Computed values

rhombohedral MgSiN2 (R3m); PBE+D3(BJ); calculated Eg 1.62 eV [measured: MgSiN2 (Pna21): band gap 5.6 eV (X-ray emission and absorption)]
B1 ZnO, (001) surface plane, 19.2 Å thin film; vdW-DF-cx; calculated Eg 1.00 eV [measured: bulk ZnO (phase not stated): band gap 3.37 eV (bulk literature value)]
fcc Cu, (311) surface plane, 7.5 Å thin film; PBE; calculated Eg 0.00 eV [measured: bulk Cu (Fm-3m): band gap 0 eV (a metal, no gap)]
tetragonal scheelite BiVO4 (I4_1/a), (001) surface plane, 11.6 Å thin film; LDA+U; calculated Eg 2.22 eV